A neutral Ge-on-Si antisite in GeO₄Si [C222₁] (24 atoms per supercell) was studied in HSE06+D3(BJ), where its theoretical widest gap near the Fermi level equals 5.969 eV and its theoretical gap between filled and empty levels equals 5.969 eV.
Within PBE, the (0 0 1) surface plane of LuN [Fm3̄m] (11.8-Å-thick slab) is found to have a mean distance to the nearest neighbour of 2.301 Å, a distance between the film's outermost nuclei of 9.336 Å and a shortest distance between two atoms of 2.281 Å.
HfNb2CN2 [C2/m] was studied in PBEsol, where its density of states within about 0.4 eV of the Fermi level equals 0.397 states/eV per atom.
Mg on the Si site (next to 1 Ge and 3 Si) in GeSi₃ [P3m1] (1/27 substitution) was studied in PBEsol, where its theoretical widest gap near the Fermi level equals 0.212 eV and its theoretical gap between filled and empty levels equals 0.000 eV.
Within PBEsol, Na8Tl2ClF7Br2 [Pm] is found to have a mean distance from Cl to its 6 nearest neighbours of 2.933 Å and a mean distance from F to its 6 nearest neighbours of 2.506 Å.
Within MACE-MPA-0 (machine-learned potential), AgIr [P4/mmm] (remark: doubtful: the cell and its end members may not have kept one structure) is found to have an energy of mixing from Ir and Ag in the Fm-3m structure of 570.0 meV/atom.
A (110) film of InP (thickness ~8 Å, N replacing the outermost P atoms) was studied in PW91, where its ionization energy equals 4.87 eV.
Within r2SCAN, Al₄As₂GaInP₄ [C2] (remark: doubtful) is found to have an electron effective mass of 0.37 electron masses.
Within PBEsol, C₄MoSi₃ [P3m1] is found to have a lattice constant a of 3.089 Å and a lattice constant c of 10.60 Å.
Zr2N [P42/mnm] was studied in LDA (remark: doubtful: it includes the strain energy of another functional's geometry), where its formation energy equals -1.54 eV per atom.
The (112̄0) surface plane of geikielite (MgO₃Ti) [R3̄] (5.1-Å-thick slab) was studied in PBEsol, where its ionization energy equals 6.66 eV.
Within WC, the (112̄0) surface plane of CrCuS₂ [R3m] (6.9-Å-thick slab) is found to have a work function of 4.84 eV.